Calculated properties

| crystal | system | theory | remark | result |
|---|---|---|---|---|
| amorphous Si4O5N2 | reaction Si-N + H2 → Si-H + H-N of one molecule with one Si-N bond, at one 1.74 Å bond picked as typical, with the attacked Si bonded to 2 O and 2 N, and the leaving N to 3 Si at angles of 115° and 126° to the bond | PBE0-D3(BJ) on r²SCAN+rVV10 geometries | barely checked against measurements; a learned potential made the glass; probably about 0.2 eV too low, to judge by coupled cluster on molecules; the highest of 3 saddles | transition-state energy relative to the gas-phase molecule and pristine glass 2.65 eV; Ea (from the molecule's lowest state next to the bond) 2.65 eV |
| Zr₂Al₂O₇ glass | reaction Zr-O + NH3 → Zr-NH2 + H-O of one molecule with one Zr-O bond, one representative bond of length 2.17 Å between the attacked Zr (bound to 8 O) and the departing O (bound to 1 Al and 2 Zr, at 97° and 112° to the bond) | r²SCAN+rVV10 | barely checked against measurements; a learned potential made the glass; other bonds change too; probably about 0.2 eV too low, to judge by coupled cluster on molecules; the search is unsure in glasses with a metal; the attacked bond doesn't fully break | transition-state energy relative to the gas-phase molecule and pristine glass 3.68 eV |
| Si-rich hydrogenated amorphous silicon nitride (a-SiN:H, 13 at.% H, Si₅₂N₅₆H₁₆ supercell) | reaction Si-H + H2 → Si-H + H2 of one molecule with one Si-H bond, at one 1.49 Å bond picked for a low transition state, with the attacked Si bonded to 1 H, 2 N and 1 Si, and the leaving H to 1 Si | r²SCAN+rVV10 | barely checked against measurements; the glass is a bond-switching model; other bonds change too; probably about 0.2 eV too low, to judge by coupled cluster on molecules | transition-state energy relative to the gas-phase molecule and pristine glass 1.80 eV; Ea (from the molecule's lowest state next to the bond) 1.90 eV |
| WO₃ glass | reaction W-O + HF → W-F + H-O of one molecule with one W-O bond, W–O bond length 1.69 Å (typical site), attacked W coordination 6 O, leaving O coordination 1 W | rev-vdW-DF2 on r²SCAN+rVV10 geometries | barely checked against measurements; a learned potential made the glass; its cells are open ones, with large voids; probably about 0.2 eV too low, to judge by coupled cluster on molecules; the search is unsure in glasses with a metal; the attacked bond doesn't fully break | transition-state energy relative to the gas-phase molecule and pristine glass 0.66 eV; Ea (from the molecule's lowest state next to the bond) 1.05 eV |
| GeSe₂ glass | reaction Se-Se + HBr → Se-Br + H-Se of one molecule with one Se-Se bond, d(Se–Se) = 2.34 Å for a single typical bond, attacked Se: 1 Se, 1 Ge, leaving Se: 1 Se, 1 Ge, 102° to the bond | r²SCAN on r²SCAN+rVV10 geometries | barely checked against measurements; a learned potential made the glass; probably about 0.2 eV too low, to judge by coupled cluster on molecules; the highest of 2 saddles; the attacked bond doesn't fully break | transition-state energy relative to the gas-phase molecule and pristine glass 1.59 eV; Ea (from the molecule's lowest state next to the bond) 1.77 eV |
| hydrogenated amorphous silicon-carbon alloy (a-SiC:H) with 42 at.% H (model composition Si₄₀C₄₄H₆₀) | reaction Si-C + H2S → Si-SH + H-C of one molecule with one Si-C bond, mean value for 3 representative bonds | r²SCAN on r²SCAN+rVV10 geometries | barely checked against measurements; the glass is a bond-switching model; probably about 0.2 eV too low, to judge by coupled cluster on molecules; many such bonds gave no path | transition-state energy relative to the gas-phase molecule and pristine glass 3.54 eV; Ea (from the molecule's lowest state next to the bond) 2.95 eV |
| HfAl₂O₅ glass | reaction Al-O + H2 → Al-H + H-O of one molecule with one Al-O bond, lowest obtained in a survey of bonds of the same type | PBE0-D3(BJ) on r²SCAN+rVV10 geometries | barely checked against measurements; a learned potential made the glass; probably about 0.2 eV too low, to judge by coupled cluster on molecules; the search is unsure in glasses with a metal; includes a lasting rearrangement of the glass | transition-state energy relative to the gas-phase molecule and pristine glass 0.63 eV |
| amorphous As2Se3 | reaction Se-Se + H2 → Se-H + H-Se of one molecule with one Se-Se bond, lowest found in a search over such bonds | rev-vdW-DF2 on r²SCAN+rVV10 geometries | barely checked against measurements; a learned potential made the glass; probably about 0.2 eV too low, to judge by coupled cluster on molecules | transition-state energy relative to the gas-phase molecule and pristine glass 1.20 eV |